We ran Slack's formula on r2SCAN's elastic constants on GeTcO4 [Cmmm] and found that its lattice thermal conductivity at 300 K from the Slack model is 21.4 W/m·K.